Simulation summary

According to r2SCAN+D3(BJ)-ATM, SrLu2S2H4 (I4/mmm) has a ΔE_f of -1.33 eV atom⁻¹. According to DFT (LDA), In4AsN2P (Cm) has a calculated bandgap of 0.00 eV.